DFT results

| formula | case | method | remark | average ICOHP of the N-Ru bonds for added N coordinated to 3 Ru [eV] | mean ICOBI per N–Ru bond, added N with 3 Ru neighbours |
|---|---|---|---|---|---|
| Ru(10-10) slab, initially bare, with N surface coverage of 17.4 atoms per square nanometre | 0.92 nm² surface cell | r²SCAN+rVV10 | a rebuilt layer, which a real surface needn't reach; from a provisional projection; r2SCAN+rVV10's magnetism here may be an artefact | -5.25 | 0.78 |